Computed values

Ag3 Te4 V1 (space group P-43m); DFT-r2SCAN (remark: doubtful); electron effective mass 3.16 m_e
H6 Pd1 Rb2 (space group Fm-3m), (001)-plane biaxial strain: -0.5%; LDA+SOC (remark: doubtful); electron effective mass 0.68 m_e
Pb1 S2 Sn1 (space group Amm2), fixed PbSnSe2 cell; v2-sregTM; electron effective mass 0.20 m_e
Be1 N2 Pb1 (space group I-42d); MS0; electron effective mass 0.12 m_e
Bi1 Rh1 S1 (space group P213), under 3 GPa; DFT-PBEsol; electron effective mass 0.45 m_e
CsCuF6 (space group R-3); TASK (remark: doubtful: the cell may not be fully relaxed); electron effective mass 5.54 m_e
Ag3 Hf1 Na1 Te4 (space group P-43m), uniaxial strain ∥ [001]: +2.4%, transverse dimensions constant; DFT-PBEsol; electron effective mass 0.46 m_e
Bi1 O3 Sc1 (space group Cc), uniaxial [001] strain of +0.75%; DFT-r2SCAN; electron effective mass 0.52 m_e
C7H6N2 (space group P21), at 1 GPa; HSE06+D3; electron effective mass 2.67 m_e
Hg2 In1 Li1 S2 Se2 (space group P-4), (001)-plane biaxial strain: -1%; rSCAN; electron effective mass 0.14 m_e
Be3Zn4S5Se2 (space group R3m), +2.25% shear strain between [1-100] and [0001]; DFT-PBEsol; electron effective mass 0.23 m_e
Cs1 I3 Mn1 (space group Pm-3m); DFT-PBEsol; electron effective mass 0.23 m_e
Cd1 Hg1 Se2 Te2 Zn2 (space group P1), fixed MgHgZn2Te2Se2 cell; DFT-r2SCAN; electron effective mass 0.08 m_e
Al1 Na1 S4 Si1 (space group I-4), fixed AgAlSiS4 cell; DFT-PBEsol (remark: doubtful); electron effective mass 0.86 m_e
C6H6INO (space group P21), at 1.5 GPa; rVV10 (remark: doubtful: the cell may not be fully relaxed); electron effective mass 4.06 m_e
Al1 Ga1 Se3 (space group Cmc21), (010)-plane biaxial strain: +2.4%; rev-vdW-DF2; electron effective mass 0.12 m_e
wurtzite ZnTe (space group P63mc), (11-20)-plane biaxial strain: -1.5%; DFT-HSE06; electron effective mass 0.15 m_e; vs experiment: unstrained ZnTe (F-43m): electron mass 0.124 m_e (conduction band edge)
Al1 As2 Ga2 P1 (space group P3m1), under 3 GPa; LAK; electron effective mass 0.38 m_e
As1 S2 (space group C2/m); rev-vdW-DF2; electron effective mass 0.44 m_e
F1 Li6 O5 P1 (space group F-43m); DFT-PBEsol; electron effective mass 0.65 m_e
Ag2 Al2 S5 Zn1 (space group Cm); DFT-PBEsol; electron effective mass 0.20 m_e
AlB4N5 (space group I-4m2), -1% biaxial strain in the (100) plane; DFT-PBEsol; electron effective mass 0.50 m_e
CdSiP2 (space group I-42d), -2.4% uniaxial strain along [110], other dimensions held; vdW-DF-cx; electron effective mass 0.33 m_e
Br5 Cu1 Li4 (space group R3m), uniaxial [11-20] strain of +1%; DFT-PBEsol; electron effective mass 0.33 m_e
Be1 Hg1 Mg1 S3 (space group P3m1); DFT-r2SCAN; electron effective mass 0.22 m_e
C7H5IO2 (space group P21); rMGGAC; electron effective mass 4.12 m_e
Cd3BeS2Te2 (space group Pm), +1.5% biaxial strain in the (001) plane, other dimensions held; DFT-HSE06; electron effective mass 0.17 m_e
Sr2Nb2O7 (space group Cmc21); DFT-PBEsol; electron effective mass 0.89 m_e
C20H14S2 (space group P21/c), under 3 GPa; r2SCAN+D3(BJ); electron effective mass 1.28 m_e
Cr1 Mg1 O6 Pb1 Zn1 (space group R3); PBEsol+SOC (remark: doubtful); electron effective mass 1.87 m_e
Bi2 Ca2 Cs1 K1 (space group P4mm); DFT (LDA); electron effective mass 0.16 m_e
Ge1 O4 Sr2 (space group Fddd), uniaxial [100] strain of -0.8%; DFT-r2SCAN; electron effective mass 0.41 m_e